First-principles data

## La3Ni2O7-2222 (Cmcm, orthorhombic)
r2SCAN+U results
shear elastic modulus: 66 GPa
Young modulus: 173 GPa

## Cu5CoGa2S8 (I-4m2, tetragonal)
r2SCAN meta-GGA results
shear elastic modulus: 32 GPa
Young modulus: 84 GPa

## Rh3Zn2Al (Cmmm, orthorhombic)
r2SCAN meta-GGA results
shear elastic modulus: 98 GPa
Young modulus: 253 GPa

## Cs6Cu2Si2Te7Se (Pm)
r2SCAN meta-GGA results
shear elastic modulus: 6 GPa
Young modulus: 15 GPa

## ScIr3B4 (P63/m, hexagonal)
r2SCAN meta-GGA results
shear elastic modulus: 115 GPa
Young modulus: 304 GPa

## SrGe3Si4 (P-3m1, trigonal)
r2SCAN meta-GGA results
shear elastic modulus: 55 GPa
Young modulus: 132 GPa

## Ti3Ni20P6 (Fm-3m, cubic)
r2SCAN meta-GGA results
shear elastic modulus: 50 GPa
Young modulus: 140 GPa

## chalcopyrite BeGeP2
r2SCAN+rVV10 results
shear elastic modulus: 71 GPa
Young modulus: 170 GPa

## MoFe2B2 (P4/mbm, tetragonal)
r2SCAN meta-GGA results
shear elastic modulus: 161 GPa
Young modulus: 398 GPa

## Cu2AgSnP7 (P21/m, monoclinic)
r2SCAN meta-GGA results
shear elastic modulus: 48 GPa
Young modulus: 118 GPa

## Li3Ti8Co3Ni6Sn8 (R3m, rhombohedral)
r2SCAN+rVV10 results
shear elastic modulus: 68 GPa
Young modulus: 175 GPa

## NaCaHgAlS4 (Pc)
DFT (PBEsol) results
shear elastic modulus: 20 GPa
Young modulus: 50 GPa

## CdSiO3 (I41/a)
r2SCAN meta-GGA results
shear elastic modulus: 68 GPa
Young modulus: 179 GPa

## AsPo2 (P21/c)
r2SCAN+rVV10 results
shear elastic modulus: 9 GPa
Young modulus: 25 GPa

## Mg3WO2(OH)2S2 (P3m1, trigonal)
r2SCAN+rVV10 results
shear elastic modulus: 36 GPa
Young modulus: 90 GPa

## CoIr2S4 (Fd-3m, cubic)
r2SCAN+rVV10 results
shear elastic modulus: 57 GPa
Young modulus: 146 GPa

## Li3Ba2AgTe4 (Pmc21, orthorhombic)
r2SCAN meta-GGA results
shear elastic modulus: 17 GPa
Young modulus: 43 GPa

## VW3 (Fm-3m)
r2SCAN meta-GGA results
shear elastic modulus: 125 GPa
Young modulus: 327 GPa

## CaCu2NiV2O8(OH)2 (P21, monoclinic)
r2SCAN meta-GGA results
shear elastic modulus: 41 GPa
Young modulus: 106 GPa

## Ca2MgN2 (P21/c, monoclinic)
r2SCAN meta-GGA results
shear elastic modulus: 42 GPa
Young modulus: 103 GPa

## ScTi3N4 (Pm-3m, cubic)
DFT (PBEsol) results
shear elastic modulus: 195 GPa
Young modulus: 473 GPa

## Ta(AsO3)(TeO3) (P21, monoclinic)
r2SCAN+rVV10 results
shear elastic modulus: 31 GPa
Young modulus: 74 GPa

## Hf2ZrB2C2 (R-3m, rhombohedral)
r2SCAN meta-GGA results
shear elastic modulus: 203 GPa
Young modulus: 476 GPa

## Hf2TiPt3Zn3 (Cmcm, orthorhombic)
r2SCAN meta-GGA results
shear elastic modulus: 58 GPa